## rock-salt MgO, (V(O)–B(Mg)) defect complex, charge 0, spin 1/2, about Cs symmetry, nucleus: Mg with 5 O at 2.05 to 2.13 Å and 1 B at 2.48 Å, 2.48 Å from the atom with the most spin, mean of 2 alike
HSE06 results
remark: the isotropic part lacks core polarization
isotropic hyperfine constant a(²⁵Mg): -9.31 MHz
axial component b of the ²⁵Mg hyperfine tensor (A∥ = A_iso + 2b): -0.91 MHz

## Zn at the coherent Ir(111)/Ru(0001) interface, one solute atom per 0.77 nm², matched at 1:1 surface cells, rotated by 0°, Ru strained by 0.5% and 0.5%
PBEsol results
remark: the same calculation in r2SCAN missed its lab check; an idealized interface, with no sites tried inside the Ru; the conductor would break within itself first
Rice-Wang embrittlement energy per solute atom, signed negative for embrittlers and positive for cohesion enhancers, solute ending up on the Ru fracture surface: -0.35 eV